Simulation summary

When a V_O–H complex near the o-Hf0.5Zr0.5O2(100)/a-SiO2 interface (5.7 Å into the a-SiO2 from interface 1) is calculated with TASK (remark: one site in one model; the same calculation in HSE06 missed its lab check), the transition level above valence band of orthorhombic Hf0.5Zr0.5O2 (+1/0) is 3.94 eV and the transition level above valence band of orthorhombic Hf0.5Zr0.5O2 (0/-1) is 5.03 eV.